Computed values

Within SevenNet-0 (machine-learned potential), ZnCdTi2O6 (R3) is found to have a transverse speed of sound in a polycrystal of 2.862 km/s and an elastic Debye temperature of 426.2 K.
Within DFT-PBE, InAl3As2Sb2 (Pmm2) is found to have a transverse speed of sound in a polycrystal of 2.636 km/s and an elastic Debye temperature of 286.7 K.
Within Stillinger-Weber (force field), Cd2Hg2SeTe3 (Cm) is found to have a transverse speed of sound in a polycrystal of 1.624 km/s and an elastic Debye temperature of 170.0 K.
Lu2TaNbO8 (P2) was studied in MACE-MPA-0 (machine-learned potential), where its transverse speed of sound in a polycrystal equals 2.507 km/s and its elastic Debye temperature equals 362.9 K.